First-principles data

1. ScAlPAs (R3m, No. 160), -0.5% (11-20) biaxial strain: r2SCAN+D3(BJ)-ATM volume per atom 24.0 Å³/atom
2. Sr2NiGe (R3m): DFT-PBEsol formation energy from the elements -0.41 eV/atom
3. Li2PbSnS2Se2 (C2, No. 5): TPSS (remark: doubtful) harmonic mean of the directional hole effective masses 0.864 m_e
4. K4Ga3BC4 (Imm2): DFT (r2SCAN) (remark: doubtful: the cell and its end members may not have kept one structure) mixing energy relative to KBC and KGaC in the P63/mmc structure 116.7 meV atom⁻¹
5. In3GaTeS3 (Pm, No. 6), +1% (001) biaxial strain: hybrid DFT (HSE06) theoretical bandgap 1.87 eV
6. Cs2ScAlTe4 (C2), +2% biaxial strain in the (001) plane: DFT-PBEsol (remark: without LO-TO splitting) top zone-centre optical mode 336 1/cm
7. Ca2LaP2 (R-3m, No. 166): SevenNet-0 (machine-learned potential) (remark: doubtful: it includes the strain energy of another functional's geometry) formation energy from the elements -1.17 eV/atom
8. TiCu3 (P63/mmc, No. 194): DFT (LDA) (remark: doubtful: it includes the strain energy of another functional's geometry) formation energy from the elements -0.02 eV/atom
9. KBa2TaO5 (Immm, No. 71): DFT-PBEsol θD from the mean sound velocity 283.7 K
10. LiMgLaPd2 (I-4m2, No. 119): WC average DOS within approximately ±0.2 eV of the Fermi level 0.483 states/eV per atom
11. Ba2GaSbO6 (Fm-3m, No. 225): r2SCAN+D3(BJ) electron effective mass 0.18 m_e
12. BeHgMg2S4 (R3m): hybrid DFT (HSE06) theoretical bandgap 2.32 eV
13. SrAg (Pm-3m, No. 221): DFT (r2SCAN) average DOS within approximately ±0.2 eV of the Fermi level 0.776 states/eV per atom, ⟨vF⟩ 6.336 10⁵ m/s, orientationally averaged unscreened plasma frequency 5.814 eV, orientationally averaged ρλ figure of merit 10.91 10⁻¹⁶ Ω m²
14. Cs5HBrF3 (Cm, No. 8): DFT (r2SCAN) electron effective mass 0.91 m_e
15. Sr4Cd (Pm-3m, No. 221): DFT-PBEsol electron-phonon resistivity at 300 K 93.6 micro-ohm cm
16. Pd4Ni (I4/mmm, No. 139): LDA (VWN) magnetization M 0.36 μB per atom
17. MgHgZn2Te4 (I-4, No. 82): PET-OMat-S (machine-learned potential) formation energy from the elements -0.49 eV/atom
18. LaAlTe2 (Pm, No. 6): PET-OMat-S (machine-learned potential) lowest optical-branch frequency at the BZ center (negative for an imaginary mode) 72.86 1/cm
19. Cd2ZnS2Te (P3m1, No. 156): Stillinger-Weber (force field) GH 32.76 GPa, E_VRH 84.72 GPa, elastic stiffness c11 120.9 GPa, elastic stiffness c12 51.21 GPa, elastic stiffness c13 40.37 GPa, elastic stiffness c33 110.6 GPa
20. MgScTiCSn (Pmmm, No. 47), +2.25% axial strain in the [010] direction: DFT (LDA) average DOS within approximately ±0.2 eV of the Fermi level 0.584 states/eV per atom, total energy per atom referenced to zero strain 4.456 meV atom⁻¹, applied uniaxial stress (σ > 0 for tension) 4.131 GPa
21. Ag2NiCu (P4/mmm, No. 123): rMS-RPBEl theoretical bandgap 0.00 eV
22. BaY2Se3 (P-3m1, No. 164): OFR2 theoretical bandgap 0.00 eV
23. CaAgSeCl (R-3m, No. 166): DFT (LDA) (remark: without LO-TO splitting) top zone-centre optical mode 260 1/cm
24. ScNiRh2B2 (Cccm, No. 66): hybrid DFT (HSE06) average DOS within approximately ±0.4 eV of the Fermi level 0.269 states/eV per atom, GH 124.4 GPa, E_VRH 317.1 GPa, highest Gamma-point phonon wavenumber of the calculated cell 780.4 1/cm, isotropic Poisson ratio (VRH) 0.274, longitudinal sound velocity vl (polycrystalline) 7.165 km s⁻¹